- AlMn₂YSr₂O₇ in Ima2: r²SCAN+U conduction-band effective mass 0.60 m₀
- Zr2NbFe5B2 in P4/mbm: r²SCAN zz component of the Zr electric-field-gradient tensor in its principal axis system 7.62 ×10²¹ V/m², zirconium electric field gradient (EFG) asymmetry parameter 0.33, magnitude of the Zr quadrupole coupling constant 32.4 MHz, frequency of the uppermost Zr NQR line 9.54 MHz, zz component of the Nb electric-field-gradient tensor in its principal axis system -0.72 ×10²¹ V/m², niobium electric field gradient (EFG) asymmetry parameter 0.00
- SrLaIr$_{2}$Ge$_{4}$ in Amm2: r²SCAN spectral reflectance R(λ) at 450 nm 40 %, spectral reflectance R(λ) at 550 nm 46 %, spectral reflectance R(λ) at 633 nm 52 %, spectral reflectance R(λ) at 650 nm 52 %
- Ca$_{2}$LaCo$_{4}$Ga$_{2}$ in C2/m: r²SCAN (ρλ)_max (worst transport axis) 44.0 ×10⁻¹⁶ Ω m², transport spin polarization 63 %
- ScCuAuZn in F-43m: r²SCAN unscreened Drude plasma energy 5.85 eV, lowest plasmon energy ħω_pl 13.07 eV, plasmonic quality factor −ε$_{1}$/ε$_{2}$ at 633 nm 1.5, solar energy absorption of an opaque layer 33 %, daylight transmittance of a 10 nm film 52 %, absorptive part ε$_{2}$ of the interband dielectric function averaged from 800 to 2500 nm 35
- Rb$_{2}$OsBr$_{4}$Cl$_{2}$ in C2/m: r²SCAN+rVV10 highest spin moment in any atom-centred sphere 1.16 Bohr magnetons
- C$_{10}$H$_{19}$NO$_{6}$ in P1: r²SCAN+rVV10 conduction-band effective mass 2.30 m₀
- Cs$_{2}$TiF$_{7}$ in C2/c: r²SCAN conduction-band effective mass 17.00 m₀